DFT results

PdPt2Te3Se3 in R3 by MACE-MPA-0 (machine-learned potential) → heat of formation -0.38 eV atom⁻¹